- (110) face of bare molybdenum, ordered monolayer of the sulfonic acid C4H10O3S (R-SO3H → RSO3* + ½ H2, R = butyl), molecules packed at 4.09 per nm², 2 to a cell: rev-vdW-DF2 (remark: this kind of calculation missed its lab check; such tilts were far too large) average tilt of the tails away from the perpendicular to the surface 42.5 degrees
- (111) face of bare copper, ordered monolayer of the carboxylic acid C11H5F17O2 (R-COOH → RCOO* + ½ H2, R = 1H,1H,2H,2H-perfluorodecyl), molecules packed at 3.64 per nm², 2 to a cell: rev-vdW-DF2 (remark: this kind of calculation missed its lab check; such tilts were far too large) average tilt of the tails away from the perpendicular to the surface 29.5 degrees
- OH-terminated α-Al$_{2}$O$_{3}$(0001) with a bridging OH density of 15.3 nm⁻², ordered monolayer of the silanetriol C11H26O4Si (O-H* + R-Si(OH)3 → O-Si(OH)2R* + H2O, R = 11-hydroxyundecyl), molecules packed at 3.41 per nm², 2 to a cell: rev-vdW-DF2 (remark: this kind of calculation missed its lab check; such tilts were far too large; the silanes aren't cross-linked) average tilt of the tails away from the perpendicular to the surface 49 degrees
- bare m-ZrO$_{2}$($\bar{1}$11) surface, ordered monolayer of the amine C18H39N (R-NH2 → RNH2*, R = octadecyl), molecules packed at 4.51 per nm², 2 to a cell: rev-vdW-DF2 (remark: this kind of calculation missed its lab check; such tilts were far too large) average tilt of the tails away from the perpendicular to the surface 40.5 degrees
- pristine (101) face of TiO$_{2}$ in the anatase structure, ordered monolayer of the phosphonic acid C8H19O3P (R-PO(OH)2 → RPO3H* + H*, R = octyl, H* on a surface anion), molecules packed at 3.45 per nm², 2 to a cell: rev-vdW-DF2 (remark: this kind of calculation missed its lab check; such tilts were far too large) average tilt of the tails away from the perpendicular to the surface 51.5 degrees
- (0001) plane of low quartz (α-SiO$_{2}$) with a silanol number of 9.7 OH/nm² (all geminal), ordered monolayer of the aminosilane C15H35NSi (O-H* + R-SiMe2(NMe2) → O-SiMe2R* + HNMe2, R = undecyl), molecules packed at 2.44 per nm², 2 to a cell: rev-vdW-DF2 (remark: this kind of calculation missed its lab check; such tilts were far too large) average tilt of the tails away from the perpendicular to the surface 57.5 degrees
- clean TiN(100) surface, ordered monolayer of the alkyne C10H18 (R-C≡CH → RCC* + ½ H2, R = octyl), molecules packed at 4.48 per nm², 2 to a cell: rev-vdW-DF2 (remark: this kind of calculation missed its lab check; such tilts were far too large) average tilt of the tails away from the perpendicular to the surface 38 degrees
- bare m-HfO$_{2}$(001) surface, ordered monolayer of the phosphonic acid C6H7O3P (R-PO(OH)2 → RPO3H* + H*, R = phenyl, H* on a surface anion), molecules packed at 2.53 per nm², 2 to a cell: rev-vdW-DF2 (remark: this kind of calculation missed its lab check; such tilts were far too large; protons moved, so the layer isn't quite the equation's product; includes a rearrangement of the surface) average tilt of the tails away from the perpendicular to the surface 23 degrees
- bare Ta(110), ordered monolayer of the phosphonic acid C4H11O3P (R-PO(OH)2 → RPO3H* + ½ H2, R = butyl), 5.21 molecules per nm², 2 per cell: rev-vdW-DF2 (remark: this kind of calculation missed its lab check; such tilts were far too large; a proton has passed between the heads, so the equation gives their average form) average tilt of the tails away from the perpendicular to the surface 28.5 degrees